Within DFT (r2SCAN), ZnPdZr (Cmcm, #63) is found to have a magnitude of CQ(Pd) of 94.0 MHz, a highest NQR transition frequency for Pd of 27.3 MHz, a Vzz(Zn) of 5.16 ×10²¹ V/m², a η of the EFG at Zn of 0.47, a magnitude of CQ(Zn) of 15.2 MHz and a highest NQR transition frequency for Zn of 4.40 MHz.
Within DFT (r2SCAN), GaZn2Ir (P6_3/mmc, #194) is found to have a magnitude of CQ(Ga) of 72.3 MHz and a highest NQR transition frequency for Ga of 36.2 MHz.